Simulation summary

bare TiN(100), bis(cyclopentadienyl)ruthenium adsorbed on a full inhibitor layer of trimethoxy(propyl)silane (bound by Si(nPr)(OMe)3 → SiC5H13O2* + CH3O*; 1.7 per nm²), 1.78 nm² cell, gas at 10 Pa by transition-state theory on r²SCAN+rVV10 (remark: not checked against measurements; with estimated vibrations) => log10(θ) at adsorption-desorption equilibrium for the intact molecule, 250 °C, reactions ignored -8.5
fluorine-functionalized amorphous Al2O3 at a coverage of 7.2 F/nm², MoO2Cl2 adsorbed on a full inhibitor layer of aniline (bound by aniline → aniline*; 0.9 per nm²), 1.11 nm² supercell, gas pressure 10 Pa by transition-state theory on rev-vdW-DF2//r²SCAN+rVV10 (remark: not checked against measurements; one patch of a glass that a learned potential made; the slab has a lower form; with estimated vibrations) => log10(θ) at adsorption-desorption equilibrium for the intact molecule, 400 °C, reactions ignored -7.9